{"compound": "Rb2Cd2O3", "space_group": "C2/m", "method": "DFT (r2SCAN)", "heat of formation [eV/atom]": -1.2}
{"compound": "(10-13) AlB2-type magnesium diboride surface", "space_group": "P6/mmm", "method": "r²SCAN+rVV10", "surface energy per unit area [J/m^2]": 2.2}
{"compound": "PtCuZn2", "space_group": "I4/mmm", "method": "r²SCAN+rVV10", "volume [Å³ per atom]": 13}
{"compound": "ScZr3C4", "space_group": "I4/mmm", "method": "DFT (r2SCAN)", "net magnetization [μ_B/atom]": 0.0}
{"compound": "(210) Sc2Pt surface", "space_group": "Pnma", "method": "DFT (r2SCAN)", "surface energy per unit area [J/m^2]": 1.5}
{"compound": "(001) La2ONBr surface", "space_group": "I-4m2", "method": "DFT (r2SCAN)", "semilocal IP [eV]": 4.61, "semilocal electron affinity χ = E_vac − EC [eV]": 2.59}
{"compound": "PrMg35B72", "space_group": "P6/mmm", "method": "DFT (r2SCAN)", "heat of formation [eV/atom]": -0.2}
{"compound": "(100) Cs8PdI6 surface", "space_group": "P4/mmm", "method": "r²SCAN+rVV10", "ionization energy [eV]": 2.5}
{"compound": "CaMgHf2N4", "space_group": "P2/c", "method": "DFT (r2SCAN)", "bulk modulus [GPa]": 192}
{"compound": "CsMnN2", "space_group": "Cmce", "system": "double counting: following, kelvin: 600", "method": "r²SCAN+DMFT at 600 K, paramagnetic", "paramagnetic DMFT band gap [eV]": 0.0, "DMFT mass enhancement": 1.20}
{"compound": "gadolinium metaborate", "space_group": "R3", "system": "hydrogen interstitial defect", "method": "DFT (r2SCAN)", "ΔV_rel(H_i) [Å3]": 9.9, "Δμ_tot of the cell upon incorporation of a single H atom [μ_B]": -1}
{"compound": "Mo3OS5", "space_group": "Cmc21", "method": "DFT (r2SCAN)", "heat of formation [eV/atom]": -1.1}
{"compound": "Sc2ZrGa", "space_group": "Cmcm", "method": "DFT (r2SCAN)", "volume [Å³ per atom]": 21}
{"compound": "Ta2Ru8Ga7Ge", "space_group": "Amm2", "method": "DFT (r2SCAN)", "heat of formation [eV/atom]": -0.5}
{"compound": "W9Si", "space_group": "P4/nmm", "system": "non-spin-polarized", "method": "DFT (r2SCAN)", "volume [Å³ per atom]": 16}
{"compound": "tribarium silicate", "space_group": "I4/mcm", "method": "DFT (r2SCAN)", "electronic dielectric permittivity εel (r2SCAN meta-GGA)": 3.55}